formula  symmetry  system  theory  remark  result
laurionite-type HPbOI  -  (010) surface, 10.4 Å thick  vdW-DF-C09  doubtful: it includes the strain energy of another functional's geometry  surface energy per unit area 0.47 J/m^2
Ti₈Si  I4/mmm  (100) surface, 12.9 Å thick  r²SCAN  -  average DOS within approximately ±0.2 eV of the Fermi level 1.105 states/eV per atom
WMoSeTe3  Pmn21  -  SCAN  -  CBM effective mass 0.56 m₀
RuNi  P3m1  (112̄0) surface, 5.2 Å thick  GGA-PBEsol  -  surface energy per unit area 3.11 J/m^2